- initially adsorbate-free monoclinic HfO₂(001) (restructured, HCl uptake of 5.7 molecules nm⁻²), 1.05 nm² surface cell: r²SCAN+rVV10 (remark: a rebuilt layer, which a real surface needn't reach) ΔE_vac vs. the unmodified surface (referenced to the potential deep in the slab) 0.05 eV
- fluorinated wurtzite ZnO(0001) (5.6 bridging F/nm²) after adsorption of 0.9 HF/nm², 1.08 nm² surface cell: HSE06//r²SCAN+rVV10 (remark: a rebuilt layer, which a real surface needn't reach; the polar slab has an unscreened field) ΔE_vac vs. the unmodified surface (referenced to the potential deep in the slab) -0.21 eV
- initially clean bixbyite In₂O₃(111) after adsorption of 6.8 HCl/nm², 1.78 nm² surface cell: r²SCAN+rVV10 (remark: a rebuilt layer, which a real surface needn't reach) ΔE_vac vs. the unmodified surface (referenced to the potential deep in the slab) 1.41 eV
- α-quartz SiO₂(0001) with an initial geminal silanol density of 9.7 OH nm⁻², following HF adsorption at 0.7 nm⁻², 1.44 nm² surface cell: r²SCAN+rVV10 ΔE_vac vs. the unmodified surface (referenced to the potential deep in the slab) -0.26 eV
- AlN(10-10), with one OH on each top Al and one H on each top N, after adsorbing 4.3 HCl per nm², 0.93 nm² cell: r²SCAN+rVV10 (remark: a rebuilt layer, which a real surface needn't reach; the starting surface has a lower form) ΔE_vac vs. the unmodified surface (referenced to the potential deep in the slab) 1.70 eV
- chlorine-exchanged hydroxylated α-Al₂O₃(0001) (15.3 bridging OH nm⁻², 5.1 nm⁻² of them replaced by Cl), 1.37 nm² surface cell: HSE06//r²SCAN+rVV10 (remark: a rebuilt layer, which a real surface needn't reach) ΔE_vac vs. the unmodified surface (referenced to the potential deep in the slab) 2.69 eV
- monolayer MoS2, after adsorbing 1.4 F per nm², 1.40 nm² cell: RPBE//r²SCAN+rVV10 ΔE_vac vs. the unmodified surface (referenced to the potential deep in the slab) 0.21 eV
- 4H-SiC(0001), with one H on each top Si atom, after adsorbing 2.0 H per nm², 0.98 nm² surface cell: r²SCAN+rVV10 (remark: a rebuilt layer, which a real surface needn't reach; on the hexagonally stacked one of this polytype's two terraces; this method missed its lab check on level shifts) ΔE_vac vs. the unmodified surface (referenced to the potential deep in the slab) -0.07 eV
- hydroxylated monoclinic ZrO2(-111), with 4.5 bridging OH per nm², after replacing 1.5 OH per nm² by F, 1.33 nm² cell: rev-vdW-DF2//r²SCAN+rVV10 ΔE_vac vs. the unmodified surface (referenced to the potential deep in the slab) 0.14 eV
- silicon (100) surface, initially bare with p(2×2) buckled dimers, with 8.5 × 10¹⁴ Cl atoms/cm² adsorbed, 1.18 nm² surface cell: r²SCAN+rVV10 (remark: a rebuilt layer, which a real surface needn't reach; this method missed its lab check on level shifts) ΔE_vac vs. the unmodified surface (referenced to the potential deep in the slab) 0.61 eV
- (101)-oriented anatase-phase TiO₂ with HCl adsorbed on its previously bare surface at an areal density of 3.4 nm⁻², 1.16 nm² surface cell: RPBE//r²SCAN+rVV10 ΔE_vac vs. the unmodified surface (referenced to the potential deep in the slab) 0.70 eV
- hydroxylated rutile SnO2(110), with 4.7 terminal OH and 4.7 bridging OH per nm², after replacing 0.8 OH per nm² by Cl, 1.29 nm² surface cell: RPBE//r²SCAN+rVV10 (remark: sensitive to the slab's thickness) ΔE_vac vs. the unmodified surface (referenced to the potential deep in the slab) 0.19 eV